Calculated properties

hydroxylated tetragonal SrTiO3(001) (SrO termination, reconstructed) with Sr-Sr bridging OH and lattice OH, after adsorbing 0.8 HF per nm², reaction HF(g) → HF(surface, split or whole), 1.21 nm² cell / HSE06//r2SCAN+rVV10 (remark: not checked against measurements; a rebuilt layer, which a real surface needn't reach) / mean reaction energy (from zero up to this coverage): -1.53 eV
4H polytype SiC(11-20), adsorbed Cl coverage 1.9 nm⁻² on the initially clean surface, reaction HCl(g) → Cl(surface) + 1/2 H2(g), 1.07 nm² cell / r2SCAN+rVV10 (remark: this method missed its lab check on metals) / mean reaction energy (from zero up to this coverage): -1.51 eV
rearranged form of bare C54-TiSi2(001), after adsorbing 15.3 O per nm², reaction H2O(g) → O(surface) + H2(g), 1.57 nm² cell / RPBE//r2SCAN+rVV10 (remark: not checked against measurements; a rebuilt layer, which a real surface needn't reach) / mean reaction energy (from zero up to this coverage): -1.27 eV
initially unpassivated silicon (111), 2×2 adatom model with rest atoms, after adsorbing 1.3 iodine atoms per nm², reaction HI(g) → I(surface) + 1/2 H2(g), 1.53 nm² cell / HSE06//r2SCAN+rVV10 (remark: r2SCAN+rVV10 missed its lab check on metals; a rebuilt layer, which a real surface needn't reach) / mean reaction energy (from zero up to this coverage): -1.88 eV
F-covered Rh(100) at a coverage of 13.9 F atoms/nm², starting from the clean surface, reaction HF(g) → F(surface) + 1/2 H2(g), 1.15 nm² cell / RPBE//r2SCAN+rVV10 (remark: r2SCAN+rVV10 missed its lab check) / mean reaction energy (from zero up to this coverage): 0.62 eV
GaN(10-10) with one NH2 on each top Ga and one H on each top N, after 4.1 NH2 per nm² are replaced by Br, reaction NH2(surface) + 1/2 Br2(g) → Br(surface) + 1/2 N2(g) + H2(g), 0.99 nm² cell / r2SCAN+rVV10 (remark: not checked against measurements) / mean reaction energy (from zero up to this coverage): -0.61 eV
initially bare Ta(110), after adsorbing 9.8 Cl per nm², reaction 1/2 Cl2(g) → Cl(surface), 0.92 nm² cell / RPBE//r2SCAN+rVV10 (remark: r2SCAN+rVV10 missed its lab check) / mean reaction energy (from zero up to this coverage): -2.51 eV / mean reaction energy (from 6.5 per nm² up to this coverage): -1.95 eV
initially bare α-Al2O3(1-102), after replacing 4.1 O per nm² by 2 F each, reaction O(surface) + F2(g) → 2 F(surface) + 1/2 O2(g), 1.22 nm² cell / HSE06//r2SCAN+rVV10 (remark: not checked against measurements; a rebuilt layer, which a real surface needn't reach) / mean reaction energy (from zero up to this coverage): -5.29 eV